DFT results

NaBi2OS2Cl in P4/nmm by r2SCAN+rVV10 => net magnetization 0.00 μB per atom
BaNi7Sn12 in Im-3 by r2SCAN => net magnetization 0.00 μB per atom
SrCdB2O5 in C2/c by PBE0 => net magnetization 0.00 μB per atom
Mo4InB4 in Pmmn by r2SCAN => net magnetization 0.00 μB per atom